Simulation summary

Compound; Symmetry; System; Theory; Remark; Result
quartz (SiO2); P3_221; osmium on the silicon site, total spin moment of 2 μB in the 0 charge state and 3 μB in the -1 charge state, with a metastable structure in the 0 charge state; HISS; "a lower electronic state was found; such values missed their lab check"; "relaxation energy in charge state 0, from the equilibrium geometry of charge state -1 1.48 eV; electron–phonon coupling strength (Huang–Rhys factor) in charge state 0, from the geometry of charge state -1 40; energy of the effective phonon mode at charge 0, 1D configuration coordinate for the 0/-1 transition 31 meV; relaxation energy in charge state -1, from the equilibrium geometry of charge state 0 1.49 eV; electron–phonon coupling strength (Huang–Rhys factor) in charge state -1, from the geometry of charge state 0 38; energy of the effective phonon mode at charge -1, 1D configuration coordinate for the 0/-1 transition 33 meV"
hexagonal La2O3; P-3m1; vacancy of O, on the O site with 4 La neighbours at a mean 2.39 Å, net spin 1 μB at charge -1 and 2 μB at charge -2, in a metastable form at charge -1; DD-r2SCAN; "one charge is never the lowest (negative U); the spin is unsure; such values missed their lab check"; "relaxation energy in charge state -1, from the equilibrium geometry of charge state -2 0.81 eV; electron–phonon coupling strength (Huang–Rhys factor) in charge state -1, from the geometry of charge state -2 25; energy of the effective phonon mode at charge -1, 1D configuration coordinate for the -1/-2 transition 24 meV; relaxation energy in charge state -2, from the equilibrium geometry of charge state -1 0.78 eV; electron–phonon coupling strength (Huang–Rhys factor) in charge state -2, from the geometry of charge state -1 25; energy of the effective phonon mode at charge -2, 1D configuration coordinate for the -1/-2 transition 23 meV"
ordered In0.75Al0.25As; P-43m; interstitial cobalt atom, ordered alloy; r2SCAN+rVV10 with HSE06 band edges; "a lower state may be missing; a charge may not be stable; unreliable, as a larger cell changes the relaxation energy greatly"; "lattice reorganization energy λ (e⁻ capture, initial q = +2) 0.14 eV; mean phonon energy ħω for electron capture at q = +2 21 meV"
4H-SiC; P63mc; interstitial Fe, net spin 3 μB at charge +1 and 2 μB at charge 0, in a metastable form at charge 0; HISS; such values missed their lab check; "relaxation energy in charge state +1, from the equilibrium geometry of charge state 0 0.43 eV; electron–phonon coupling strength (Huang–Rhys factor) in charge state +1, from the geometry of charge state 0 6.9; energy of the effective phonon mode at charge +1, 1D configuration coordinate for the +1/0 transition 56 meV; relaxation energy in charge state 0, from the equilibrium geometry of charge state +1 0.37 eV; electron–phonon coupling strength (Huang–Rhys factor) in charge state 0, from the geometry of charge state +1 6.1; energy of the effective phonon mode at charge 0, 1D configuration coordinate for the +1/0 transition 53 meV"
monoclinic HfO2; P21/c; In on Hf's site next to a vacancy of O, on the O site with 3 Hf neighbours at a mean 2.08 Å, net spin 1 μB at charge +2 and 0 μB at charge +1; HISS; "from an extrapolated curve; such values missed their lab check"; "relaxation energy in charge state +2, from the equilibrium geometry of charge state +1 1.38 eV; electron–phonon coupling strength (Huang–Rhys factor) in charge state +2, from the geometry of charge state +1 43"
wurtzite GaN; P6_3mc; copper on the gallium site, total spin moment of 3 μB in the +1 charge state and 2 μB in the 0 charge state; DFT-HSE06; such values missed their lab check; "relaxation energy in charge state +1, from the equilibrium geometry of charge state 0 0.35 eV; electron–phonon coupling strength (Huang–Rhys factor) in charge state +1, from the geometry of charge state 0 7.6; energy of the effective phonon mode at charge +1, 1D configuration coordinate for the +1/0 transition 33 meV; relaxation energy in charge state 0, from the equilibrium geometry of charge state +1 0.36 eV; electron–phonon coupling strength (Huang–Rhys factor) in charge state 0, from the geometry of charge state +1 7.8; energy of the effective phonon mode at charge 0, 1D configuration coordinate for the +1/0 transition 36 meV"
diamond cubic Si; Fd-3m; interstitial Nb, net spin 2 μB at charge +1 and 1 μB at charge 0; DFT-r2SCAN; such values missed their lab check; "relaxation energy in charge state +1, from the equilibrium geometry of charge state 0 0.07 eV; electron–phonon coupling strength (Huang–Rhys factor) in charge state +1, from the geometry of charge state 0 2.7; energy of the effective phonon mode at charge +1, 1D configuration coordinate for the +1/0 transition 24 meV; relaxation energy in charge state 0, from the equilibrium geometry of charge state +1 0.07 eV; electron–phonon coupling strength (Huang–Rhys factor) in charge state 0, from the geometry of charge state +1 2.7; energy of the effective phonon mode at charge 0, 1D configuration coordinate for the +1/0 transition 25 meV"
beta-Ga2O3; -; nitrogen on the oxygen site, 3-fold Ga-coordinated O site, mean distance 1.87 Å, total magnetic moment 1 μB for q = +2 and 0 μB for q = +1, metastable configuration for q = +2; DD-r2SCAN; "from an extrapolated curve; such values missed their lab check"; "relaxation energy in charge state +2, from the equilibrium geometry of charge state +1 1.28 eV; electron–phonon coupling strength (Huang–Rhys factor) in charge state +2, from the geometry of charge state +1 36"
β-Si3N4; -; gold on the silicon site, total spin moment of 2 μB in the +1 charge state and 1 μB in the 0 charge state; HISS; "the spin is unsure; such values missed their lab check"; "relaxation energy in charge state +1, from the equilibrium geometry of charge state 0 0.62 eV; electron–phonon coupling strength (Huang–Rhys factor) in charge state +1, from the geometry of charge state 0 8.3; energy of the effective phonon mode at charge +1, 1D configuration coordinate for the +1/0 transition 62 meV; relaxation energy in charge state 0, from the equilibrium geometry of charge state +1 0.71 eV; electron–phonon coupling strength (Huang–Rhys factor) in charge state 0, from the geometry of charge state +1 8.7; energy of the effective phonon mode at charge 0, 1D configuration coordinate for the +1/0 transition 70 meV"
cubic InP; F-43m; gallium on the phosphorus site, total spin moment of 2 μB in the 0 charge state and 1 μB in the -1 charge state; DFT-r2SCAN; "the spin is unsure; such values missed their lab check"; "relaxation energy in charge state 0, from the equilibrium geometry of charge state -1 0.20 eV; electron–phonon coupling strength (Huang–Rhys factor) in charge state 0, from the geometry of charge state -1 15; energy of the effective phonon mode at charge 0, 1D configuration coordinate for the 0/-1 transition 12 meV; relaxation energy in charge state -1, from the equilibrium geometry of charge state 0 0.23 eV; electron–phonon coupling strength (Huang–Rhys factor) in charge state -1, from the geometry of charge state 0 17; energy of the effective phonon mode at charge -1, 1D configuration coordinate for the 0/-1 transition 13 meV"
InGaZnO4; P2/m; chromium on the gallium site, cation-ordered structure, total magnetic moment 1 μB for q = +2 and 2 μB for q = +1; DD-r2SCAN; such values missed their lab check; "relaxation energy in charge state +2, from the equilibrium geometry of charge state +1 1.07 eV; electron–phonon coupling strength (Huang–Rhys factor) in charge state +2, from the geometry of charge state +1 25; energy of the effective phonon mode at charge +2, 1D configuration coordinate for the +2/+1 transition 38 meV; relaxation energy in charge state +1, from the equilibrium geometry of charge state +2 1.16 eV; electron–phonon coupling strength (Huang–Rhys factor) in charge state +1, from the geometry of charge state +2 28; energy of the effective phonon mode at charge +1, 1D configuration coordinate for the +2/+1 transition 37 meV"
wurtzite AlN; P6_3mc; interstitial carbon atom, total spin moment of 1 μB in the -1 charge state and 0 μB in the -2 charge state, with a metastable structure in the -1 charge state; HISS; such values missed their lab check; "relaxation energy in charge state -1, from the equilibrium geometry of charge state -2 1.03 eV; electron–phonon coupling strength (Huang–Rhys factor) in charge state -1, from the geometry of charge state -2 14; energy of the effective phonon mode at charge -1, 1D configuration coordinate for the -1/-2 transition 66 meV; relaxation energy in charge state -2, from the equilibrium geometry of charge state -1 1.04 eV; electron–phonon coupling strength (Huang–Rhys factor) in charge state -2, from the geometry of charge state -1 15; energy of the effective phonon mode at charge -2, 1D configuration coordinate for the -1/-2 transition 66 meV"
zinc-blende GaAs; -; hafnium on the gallium site, total spin moment of 0 μB in the +1 charge state and 1 μB in the 0 charge state; DFT-r2SCAN; "one charge would lose its carrier to a band; such values missed their lab check"; "relaxation energy in charge state +1, from the equilibrium geometry of charge state 0 0.07 eV; electron–phonon coupling strength (Huang–Rhys factor) in charge state +1, from the geometry of charge state 0 3.8; energy of the effective phonon mode at charge +1, 1D configuration coordinate for the +1/0 transition 16 meV; relaxation energy in charge state 0, from the equilibrium geometry of charge state +1 0.07 eV; electron–phonon coupling strength (Huang–Rhys factor) in charge state 0, from the geometry of charge state +1 3.7; energy of the effective phonon mode at charge 0, 1D configuration coordinate for the +1/0 transition 17 meV"
rock-salt MgO; -; sulfur on the oxygen site, total spin moment of 0 μB in the +4 charge state and 1 μB in the +3 charge state; DFT-r2SCAN; "one charge is never the lowest (negative U); the spin is unsure; an unsure charge correction; one charge would lose its carrier to a band; such values missed their lab check"; relaxation energy in charge state +3, from the equilibrium geometry of charge state +4 3.50 eV
diamond-cubic Ge; -; rhodium at a substitutional site, total spin moment of 1 μB in the 0 charge state and 0 μB in the -1 charge state; DFT-HSE06; such values missed their lab check; "relaxation energy in charge state 0, from the equilibrium geometry of charge state -1 0.18 eV; electron–phonon coupling strength (Huang–Rhys factor) in charge state 0, from the geometry of charge state -1 17; energy of the effective phonon mode at charge 0, 1D configuration coordinate for the 0/-1 transition 11 meV; relaxation energy in charge state -1, from the equilibrium geometry of charge state 0 0.19 eV; electron–phonon coupling strength (Huang–Rhys factor) in charge state -1, from the geometry of charge state 0 17; energy of the effective phonon mode at charge -1, 1D configuration coordinate for the 0/-1 transition 11 meV"
zircon-type HfSiO4; -; missing silicon atom, total spin moment of 1 μB in the -1 charge state and 2 μB in the -2 charge state, with a metastable structure in the -2 charge state; HISS; "one charge is never the lowest (negative U); a lower electronic state was found; such values missed their lab check"; "relaxation energy in charge state -1, from the equilibrium geometry of charge state -2 1.24 eV; electron–phonon coupling strength (Huang–Rhys factor) in charge state -1, from the geometry of charge state -2 42; energy of the effective phonon mode at charge -1, 1D configuration coordinate for the -1/-2 transition 24 meV; relaxation energy in charge state -2, from the equilibrium geometry of charge state -1 1.09 eV; electron–phonon coupling strength (Huang–Rhys factor) in charge state -2, from the geometry of charge state -1 39; energy of the effective phonon mode at charge -2, 1D configuration coordinate for the -1/-2 transition 22 meV"